Calculated properties

## O9Pb3TiZr2 (#38)
r²SCAN0 results
remark: doubtful: the step to a band edge, which was taken from another method's bands, may not hold here
calculated energy gap: 4.9 eV